Computed values

When an unsupported 6-cation-layer (010) slab cleaved from ferroelectric o-ZrO2 (Pca21) (polar along c, peroxide formed by adding 2 O to each face of the 27 Å² cell) is calculated with one-shot HSE06 on r2SCAN+rVV10 orbitals and geometries (remark: not checked against measurements; the bare film is only metastable), the oxygen adsorption energy E_ads per adatom in the peroxo configuration, with respect to the clean film and O2 (exothermic if negative) is 0.268 eV and the ionization energy shift with respect to the bare film (referenced to the bulk band edge, average of both faces) is 1.66 eV.
We ran HSE06 on r2SCAN+rVV10 geometries on a freestanding HfO2 membrane with (001) faces and 6 cation layers, derived from the tetragonal P42/nmc polymorph (HF adsorbed on both surfaces at 1 per 25 Å² each, indexed to lattice parameters 3.6, 3.6 and 5.2 Å) (remark: not checked against measurements; the film left that phase as it relaxed, and what it became depends on the search; the bare film is only metastable) and found that its adsorption energy per HF relative to the bare film (negative if favorable) is -2.609 eV.
We ran PBEsol on r2SCAN+rVV10 geometries on a free-standing (101) film of 8 cation layers cut from polar orthorhombic (Pca21) Hf0.5Zr0.5O2 (polar axis c, Hf and Zr in alternate planes, with 1 H2O taken up on each face and 1 × (H⁺ taken off on the positive face and H⁺ added on the negative face) per 37 Å² cell) (remark: not checked against measurements; the bare film is only metastable) and found that its ΔE per cell for H2O uptake by the bare film (ΔE < 0 is favorable) is -4.619 eV.